crystal; space group; functional; remark; energy of mixing from Ca2Cu2AsSb and Ca2Cu2AsBi in the P-6m2 structure [meV/atom]
Ca4Cu4As2BiSb; Imm2, orthorhombic; DFT (PBEsol); doubtful: the cell and its end members may not have kept one structure; -0.368